Compound & Symmetry & Case & Functional & Remark & Result \\
\hline
bulk NiF2 & P42/mnm & etch reaction NiF2(s) + 2 Hacac(g) → Ni(acac)2(g) + 2 HF(g) & rev-vdW-DF2//r2SCAN+rVV10 & only r2SCAN+rVV10 has a lab check's verdict; another spin state is close in energy & net reaction energy per atom removed 0.44 eV \\
bare Ru(0001) & - & surface Ru atom (bonded to H and 9 Ru, and to B of the adsorbate; level with the adsorbate-free surface's top heavy atom; one of 3 alike) beside the adsorbed product of the step BH3 → BH2* + H*, coverage 0.99 per nm² & PBEsol ΔSCF on r2SCAN+rVV10 geometries & its lab check passed, but had no case like this; the product may have lower forms & Ru 3d5/2 core-level binding energy (CLBE, Fermi-level reference, aligned to one measured peak) 279.80 eV; EB(Ru 3d5/2) − EB(substrate Ru 3d5/2) -0.19 eV \\
hydroxylated anatase TiO₂(001) with 4.7 terminal OH/nm² & - & etch step HCl(g) → Cl (on 1 Ti) + H (on 1 O) (HCl splitting its H-Cl bond, starting over Ti and O), 1.28 nm² surface cell & HSE06-D3(BJ)//r2SCAN+rVV10 & not checked against measurements & adsorption energy of the reactant in the initial state, negative when bound -0.32 eV; reaction energy from the separated reactants to the product -0.46 eV \\
lone Zr atom on a substrate-free pristine 1T-HfS₂ single layer & - & - & HSE06+rVV10 on r2SCAN+rVV10 geometries & the same calculation in r2SCAN+rVV10 missed its lab check; may not be converged & depth of the deepest binding site below the free-atom energy (positive if bound) 5.09 eV; saddle-point energy for permeation relative to the free atom -1.97 eV \\